[DFT (r2SCAN)] Cu1 Se7 Si1 Y3 (P63), at 600 K: median free path ℓ of the phonons that carry heat = 11 nm, median group speed of heat-conducting phonon modes = 2.2 km/s, median phonon lifetime (heat-carrying modes) = 4.7 ps
[r2SCAN and r2SCAN+rVV10] Cd3SeS2 (Fdd2): ε_∞ = 5.83, phonon contribution to the static permittivity = 3.44, refractive index (RI) = 2.41, birefringence = 0.003, reflectivity below the band gap = 0.172, electronic polarisability = 23.1 Å³ per formula unit
[r2SCAN+rVV10] As3 Ga4 Sb1 (P-43m), at 600 K: median free path ℓ of the phonons that carry heat = 120 nm, median group speed of heat-conducting phonon modes = 2.5 km/s, median phonon lifetime (heat-carrying modes) = 46 ps
[r2SCAN+rVV10 and r2SCAN] Cs2S5 (P212121): elastic constant C11 = 24.7 GPa, elastic constant C12 = 8.3 GPa, elastic constant C13 = 9.4 GPa, elastic constant C22 = 32.5 GPa, elastic constant C23 = 7.4 GPa, elastic constant C33 = 22.0 GPa